Ba6 F1 O5 (0 1 0) surface (C2/m), film thickness 5.8 Å / HISS / calculated bandgap: 0.00 eV
As1 Cu2 Hf2 S7 Sc2 (P1), two dopants in close proximity / MS0 / calculated max. energy gap near EF: 0.232 eV / calculated gap between the highest occupied and lowest unoccupied levels: 0.232 eV